Computed values

| Formula | Symmetry | System | Theory | Closest O-Zr contact [Å] | Separation of the oxygen atom from the closest ideal O-neighboring zirconium lattice site [Å] |
|---|---|---|---|---|---|
| Zr | P63/mmc | interstitial O, most stable site, O next to 6 Zr | DFT (r2SCAN) | 2.27 | 2.27 |